| crystal | space group | case | method | remark | result |
|---|---|---|---|---|---|
| silicon carbodiimide nitride | Aea2 | Ta substituting for Si | r2SCAN with HSE06 band edges | such peaks were too low in GaN; this method missed its lab check on levels | emission peak if radiative (hole capture at charge 0) 2.36 eV |
| normal spinel magnesium aluminate | - | Pd substituting for Al | r2SCAN with HSE06 band edges | such peaks were too low in GaN | emission peak if radiative (hole capture at charge -1) 2.72 eV |
| stibnite antimony trisulfide | Pnma | Er substituting for Sb, Wyckoff position 4c, coordinated by 5 S at an average distance of 2.70 Å | r2SCAN+rVV10 with HSE06 band edges | such peaks were too low in GaN | emission peak if radiative (hole capture at charge -2) 0.71 eV |
| orthorhombic antimony selenide | Pnma | Cu substituting for Sb, Wyckoff position 4c, coordinated by 5 Se at an average distance of 2.84 Å | r2SCAN+rVV10 with HSE06 band edges | a charge may not be stable; such peaks were too low in GaN; this method missed its lab check on levels | emission peak if radiative (electron capture at charge -1) 0.52 eV |
| Pb2ZrTiO6 | R3m | Ni on Ti's site | r2SCAN with HSE06 band edges | a charge may not be stable; such peaks were too low in GaN; this method missed its lab check on levels | emission peak if radiative (electron capture at charge -1) 1.76 eV |
| Al4Sb3As | P-43m | F substituting for Sb, atomically ordered alloy | r2SCAN+rVV10 with HSE06 band edges | such peaks were too low in GaN | emission peak if radiative (electron capture at charge +2) 0.56 eV |
| zircon (ZrSiO4) | - | Sr substituting for Si | r2SCAN with HSE06 band edges + a polaron self-interaction correction | a charge may not be stable; such peaks were too low in GaN | emission peak if radiative (electron capture at charge -1) 2.24 eV |
| zinc-blende CdTe | F-43m | Pd on Cd's site | r2SCAN+rVV10 with HSE06 band edges | such peaks were too low in GaN | emission peak if radiative (hole capture at charge -1) 0.72 eV |
| YAG (Y3Al5O12) | Ia-3d | Ca on Y's site | r2SCAN with HSE06 band edges + a polaron self-interaction correction | such peaks were too low in GaN; this method missed its lab check on levels | emission peak if radiative (electron capture at charge 0) 3.66 eV |
| rhombohedral lanthanum aluminate | R-3c | F interstitial defect | r2SCAN with HSE06 band edges | a lower state may be missing; such peaks were too low in GaN | emission peak if radiative (electron capture at charge 0) 1.34 eV |
| InAl3P4 | P-43m | La substituting for Al, atomically ordered alloy | r2SCAN with HSE06 band edges | such peaks were too low in GaN | emission peak if radiative (electron capture at charge +1) 1.89 eV |
| fluorite calcium fluoride | - | Pd interstitial defect | r2SCAN with HSE06 band edges | a lower state may be missing; such peaks were too low in GaN | emission peak if radiative (hole capture at charge 0) 3.45 eV |